transition-state theory on optB88-vdW//r²SCAN+rVV10 (no better than guessing on published processes) run on clean W(110) vs. a-Si3N4 bearing 4.3 NH2/nm² and 4.3 NH/nm², initial uptake of HfCl4 after the inhibitor acetylacetone (enol) (100 Pa; a layer with a one-molecule gap in each cell wherever it stays), gas-phase precursor at a pressure of 10 Pa (remark: r2SCAN+rVV10 missed its lab check on sticking probabilities; first steps on ideal surfaces, not a film's selectivity; one patch of a glass that a learned potential made; the limits are for a further step that takes 1 s or no time; the slab has a lower form; this approach missed its lab check on selectivity; uptake on Si3N4 may be too high; uptake on W(110) may be too high) finished: lower bound on the orders of magnitude by which uptake is faster on W(110) than on Si3N4 at 150 °C = 0.0, lower bound on the orders of magnitude by which uptake is faster on W(110) than on Si3N4 at 250 °C = 0.0, upper limit of the common logarithm of the uptake rate on W(110) divided by that on Si3N4, 150 °C = 8.6, upper limit of the common logarithm of the uptake rate on W(110) divided by that on Si3N4, 250 °C = 7.4